Computed values

According to DSH, Al₂NP [P4̄m2] has a theoretical band gap of 2.3 eV.
At the HSE06 hybrid DFT level, I₃KSr [Cmcm] shows a theoretical band gap of 4.8 eV.
According to HISS+SOC, Sn₂Te₆Ti [C2/m] has a theoretical band gap of 0.0 eV.
According to r2SCAN-L, Al₂N₃Y [Cmc2₁] has a theoretical band gap of 2.4 eV.
According to WC, AlIrMo₃Nb₃ [R3] has a theoretical band gap of 0.0 eV.
At the HSE06 hybrid DFT level, Ti3Si5 [P-62m] shows a theoretical band gap of 0.0 eV.
According to LDA+U, C₂CuN₂Se₂ [P1̄] (remark: doubtful: the gap is so narrow that the bands may be crossed or inverted) has a theoretical band gap of 0.1 eV.
At the DFT (PBEsol) level, Cu₂HgPt₈Zn [I4/mmm] shows a theoretical band gap of 0.0 eV.
According to HSE06 hybrid DFT, Al₄Ir [R3̄m] has a theoretical band gap of 0.0 eV.
At the HSE06 hybrid DFT level, Al5P2As2Sb [Imm2] (at 2 GPa) shows a theoretical band gap of 1.5 eV.
At the evGW0@PBEsol level, Cl₆GeK₂Sr [R3] shows a theoretical band gap of 6.1 eV.
According to HISS, AgInSn₂ [P4/mmm] (+4.5% shear strain between [100] and [001]) has a theoretical band gap of 0.0 eV.
In experiments on unstrained LaAlO3 (perovskite, R-3c), the band gap is 5.6 eV. According to HISS, rhombohedral perovskite lanthanum aluminate (-1.5% biaxial strain in the (0001) plane) has a theoretical band gap of 5.9 eV.
At the DD-r2SCANH level, In₂KLiSe₄ [I4̄] shows a theoretical band gap of 3.0 eV.
According to HISS, ordered Si₀.₄₃₇₅Ge₀.₅₆₂₅ [P3m1] (+2.4% uniaxial strain along [0001]) has a theoretical band gap of 0.9 eV.
According to HSE06 hybrid DFT, CoAg3C6P6 [P-31m] has a theoretical band gap of 2.4 eV.
According to HSE06 hybrid DFT, Co₂FeMnNi₆ [Pm] (remark: doubtful: the cell isn't fully relaxed) has a theoretical band gap of 0.0 eV.
According to r2SCAN meta-GGA, LaO₆Ra₂Sb [R3̄] (-1.5% uniaxial strain along [11-20]) (remark: doubtful) has a theoretical band gap of 4.7 eV.
According to r2SCAN+D3(BJ)-ATM+SOC, Ga₂Ir₂MgY [P3̄m1] (+2% biaxial strain in the (0001) plane, other dimensions held) has a theoretical band gap of 0.0 eV.
At the DFT-LDA level, AlScZn₂ [P4/mmm] shows a theoretical band gap of 0.0 eV.
At the HSE06 hybrid DFT level, Pd₄Pt [Fmmm] shows a theoretical band gap of 0.0 eV.
At the DFT-LDA level, HfPtS4 [P-3m1] (on the lattice of HfZrS4) shows a theoretical band gap of 0.7 eV.
At the HISS level, SrCaPdGa [Amm2] shows a theoretical band gap of 0.0 eV.
In the lab, unstrained ZrN (NaCl type, Fm-3m) shows a band gap of 0 eV (a metal, no gap). According to HSEsol, B1 zirconium nitride (-3% biaxial strain in the (111) plane) has a theoretical band gap of 0.0 eV.